First-principles data

a-SiO<sub>2</sub> with 4.1 surface OH sites per nm², band of the C-C stretch of CH3 bonded to C (mixed with the wag of CH2 bonded to C and Si; one mode per cell) at the reacting site after the step O-H* + Si(nPr)Cl3 → O-Si(nPr)Cl2* + HCl, cell area 1.5 nm² | DFT-PBEsol (remark: one small patch, and a learned potential made the glass; the product may have lower forms) | mean length of the stretching bonds 1.522 Å
amorphous InGaZnO4 (cooled at 3 K/ps), Zn atom (neighbours O at 1.91, 1.99, 2.09 and 2.26 Å; H at 1.81 Å; nearest metal Zn at 2.81 Å; 1.81 Å from the defect) at an O vacancy holding one H (charge +1; as H on metal; the missing O was bonded to 2 In, 1 Ga and 1 Zn; nearest metals In at 2.1 Å, Zn at 2.2 Å, Ga at 2.2 Å, In at 2.8 Å and Ga at 3.3 Å) | HSE06 ΔSCF on r2SCAN geometries (remark: not checked against measurements; a learned potential made the glass; includes a lasting rearrangement of the glass; without the cell's charged background, about 0.2 eV higher per unit of positive charge) | core-level Zn 2p binding-energy shift (relative to its element's mean in the defect-free film) -0.06 eV